First-principles data

Calculations on the reaction of Sc(OH)₂(H₂O)–OSc(OH)₂(H₂O) (model compound for Sc₂O₃) with HF and the H₃O⁺ ion that cleaves the Sc–O linkage in water (1 M pre-complexed etchant, +3 explicit H2O, new metal-ligand bond forms first) with r2SCAN-D4/SMD//B3LYP-D4 (remark: this method missed its lab check; the change with temperature is unreliable; the metal has fewer neighbors than in many solids, so may react far more easily than its film; the metal may hold too few waters; ωB97M-V's barriers on metals are below measured ones; forms with a further bridge, which can be much lower, were left out) yield a common logarithm of the transition-state theory (TST) rate per bond per second with 1 molar pre-associated etchant at 80 °C of 5.2.

Calculations on the aqueous cleavage of the Si-Si bond of Si(SiH3)2(OH)-SiH3 (a cluster model of silicon) by acid hydrolysis with H3O⁺ (3 further explicit waters, etchant at 1 mol/L, direct path with no adduct) with PBE0-D3(BJ)/SMD//B3LYP-D4 (remark: this method missed its lab check; the change with temperature is unreliable; probably too high, as the hydronium must stay beside the bond) yield a log10 of the reaction rate per bond in 1/s from the Eyring equation at 80 °C with 1 M etchant of -12.6 and a log10 of the reaction rate per bond in 1/s from the Eyring equation at 160 °C with 1 M etchant of -9.9.